Calculated properties

crystal; symmetry; system; functional; remark; result
aluminum nitride; -; beryllium on the aluminum site next to germanium on the aluminum site, charge -1, spin 1/2, about Cs symmetry, nucleus: Al with 4 N at 1.89 to 1.90 Å, 5.19 Å from the atom with the most spin, mean of 2 alike; PBEsol on HSE06 geometries; "this charge is never the stable one; rough, as it's sensitive to the k-mesh; the isotropic part lacks core polarization"; "isotropic ²⁷Al hyperfine coupling a 24.7 MHz; axial ²⁷Al hyperfine coupling b (A∥ = a + 2b) 0.34 MHz"
rhodium interstitial in amorphous Na2Si2O5; -; Fermi level at mid-gap; DD-PBE0 on r2SCAN geometries; "not checked against measurements; a learned potential made the glass"; most stable charge state 2 e
MgZn3Se4; P-43m; vanadium (V, which isn't a vacancy) on Zn's site, an ordered alloy; r2SCAN with HSE06 band edges; "a further charge may be stable; this method missed its lab check"; "highest stable charge 1 e; lowest stable charge 0.00 e"
Si(110) with 100% of its topmost atoms present as Si–H (one H each); -; "band of the antisymmetric Si-C stretch of CH3 bonded to Si (mixed with the rock of CH3 bonded to Si; 2 modes per cell) at the reacting site after the step Si-H* + SiMe3(NMe2) → Si-SiMe3* + HNMe2, 1.3 nm² cell"; rev-vdW-DF2; "not checked against measurements; the product may have lower forms"; infrared intensity (per cell, field normal to the surface) 0.0 km/mol
c-boron nitride; -; chromium on the boron site, charge -1, spin 2, about Cs symmetry, nucleus: B with 4 N at 1.51 to 1.59 Å, 2.58 Å from the atom with the most spin, mean of 4 alike; DFT-HSE06; -; "quadrupole coupling eQVzz/h of ¹¹B -0.56 MHz; field-gradient asymmetry η 0.69; net spin on the atom (in its Voronoi cell) 0.020 electrons; net s spin on the atom (in its PAW sphere) 0.002 electrons; net p spin on the atom (in its PAW sphere) 0.005 electrons"
W(110) (clean surface); -; "N atom (in C8H21N2Si; bonded to 2 C and Si, and to W of the surface) of reacted SiH2(NEt2)2 (split into C8H21N2Si (on W) and H (on W)), coverage 0.67 per nm²"; RPBE ΔSCF on r2SCAN+rVV10 geometries; "not checked against measurements; other products may be lower"; core-level N 1s binding-energy shift (relative to N bonded to 2 C and Si in gaseous SiH2(NEt2)2, after adding the adsorbate-free surface's work function) 0.23 eV
Ge dangling bond (backed by two Ge and one Si) with added OH near the interface of SiO2 on relaxed Si0.25Ge0.75(001); -; 0.5 Å into the Si0.25Ge0.75 from interface 2; HISS; "one site in one model; a metastable level in HSE06; a lower structure may be missing; the passivant doesn't stay bonded at the defect; the defect moves or rebonds away from this site; its rebonding leaves an atom further out short of a bond; its depth differs with its charge; the same calculation in HSE06 missed its lab check"; transition level above valence band of Si0.25Ge0.75 (-1/-2) 0.99 eV
O3≡Si• dangling bond near the SiO2/Si(110) interface; -; 4.3 Å into the amorphous SiO2 from interface 2, total charge 0, reaction: Si• + H2O → Si-OH + H; DFT-r2SCAN; "one path at one site in one model; an end point may not be fully relaxed; the path dips below its end; not checked against measurements"; reaction energy (final less initial state) -0.47 eV
initially bare Al(111), then modified (added O: 4.8 per nm²); -; recoil ejection of Al from the surface, kick along the outward normal to the Al atom, which has 8 Al-Al and 2 Al-O bonds to the surface and lies 0.70 Å below the highest atom, 0.83 nm² cell at 0 K, one trajectory after a recoil of 6.754 eV; r2SCAN molecular dynamics; -; "rise of the Al (at 7.85 fs) 0.54 Å; rise of the Al (at 15.95 fs) 1.07 Å; rise of the Al (at 22.92 fs) 1.52 Å; rise of the Al (at 31.96 fs) 2.05 Å; rise of the Al (at 42.26 fs) 2.59 Å; rise of the Al (at 52.21 fs) 3.03 Å"
InP; F-43m; S on P's site at the In core of the Lomer edge dislocation, Burgers vector 1/2⟨110⟩, line along ⟨110⟩, glide plane (001), core structure: 5/7 ring, one defect per 16.7 Å of line; HSE06 on r2SCAN geometries; "not checked against measurements; the crystal between the cell's cores is strongly sheared"; "most stable charge state (at the core, Fermi level at mid-gap) 1 e; most stable charge state (in the bulk, Fermi level at mid-gap) 1 e"
pre-reaction complex of the gas-phase oxidative addition Pt(CH3)2 + SiHCl3 → PtH(SiCl3)(CH3)2; -; singlet; PW6B95-D3(BJ)//ωB97X-D3(BJ); not checked against measurements; enthalpy at 298 K relative to the separated reactants -79.2 kJ/mol
α-cristobalite SiO2(101) with 4.9 single silanols per nm²; -; "band of the bend of OH bonded to Si (mixed with the Si-O stretch of OH bonded to Si; motion of the slab's own bonds; the lower in wavenumber of 2 such; 2 modes per cell) at the reacting site before the step O-Hf(C5H5)(OH)2* + H2O → O-Hf(OH)3* + CpH (earlier: HfCp(NMe2)3 binds at O-H and loses NMe2 as HNMe2, then H2O replaces the grafted group's NMe2 with OH, releasing HNMe2 (twice)), 1.6 nm² cell"; r2SCAN+rVV10; such values missed their lab check in r2SCAN+rVV10; harmonic wavenumber (intensity-weighted mean) 1002 cm-1
F-terminated Si0.5Ge0.5(100)-(2×1) with one F per dimer atom; -; etch step (*Ge)(*Si)(*SiF)GeF + H(g) → (*Ge)(*SiF)GeHF + *Si• (H• breaking the Ge-Si back bond, from the Ge side), at a site with one Ge that starts bonded to F at 1.75, Si at 2.40, Si at 2.47 and Ge at 2.44 Å, whose 2.40 Å bond breaks, 1.22 nm² cell; r2SCAN+rVV10; "not checked against measurements; one random arrangement of the alloy"; "reaction energy (from the separated reactants to the product) -1.05 eV; reaction energy (from the separated reactants to the product, at the best site found) -1.19 eV"
m-zirconium dioxide; -; silicon on the zirconium site next to an oxygen self-interstitial, charge +1, at a 3-fold site of O, C1 symmetry, atom: the defect's Si, with 6 O as neighbours; DFT-r2SCAN; -; "single-atom (Einstein) wavenumber (stiffest axis, with all other atoms held) 568 cm-1; single-atom (Einstein) wavenumber (middle axis, with all other atoms held) 449 cm-1; single-atom (Einstein) wavenumber (softest axis, with all other atoms held) 422 cm-1"
reaction IrCp(CO)2* → Ir(cyclo[CCHCHCHCH])(CO)2* + H* on Ir(111) precovered with 1.2 (Cp) per nm²; -; 1.61 nm² cell; r2SCAN+rVV10//rev-vdW-DF2; the same calculation in rev-vdW-DF2 missed its lab check on clean surfaces' barriers; "energy of the transition state relative to the gas-phase reactant -3.17 eV; energy of the transition state less that on the clean surface, both relative to the gas 0.29 eV"
orthorhombic hafnia; Pca2_1; nitrogen on the oxygen site next to tantalum on the hafnium site, in its lowest form at each charge; DD-r2SCAN; not checked against measurements; "transition level above valence band (0/-1) 5.47 eV; pressure coefficient of the transition level's height above the valence band (0/-1) 21 meV/GPa; pressure coefficient of the transition level's depth below the conduction band (0/-1) -10 meV/GPa"